Computed values

With HSE06 hybrid DFT, we obtain for VCaKO₄ (Cc, monoclinic) (element: K) an average binding energy per K atom in the voids of 0.49 eV, an average K insertion potential vs. K metal of 0.49 V, a volume increase of the K-filled structure relative to the unfilled host of -1.3 %, an energy above competing phases after full K insertion of 71 meV/atom and a calculated band gap after filling with potassium of 1.97 eV.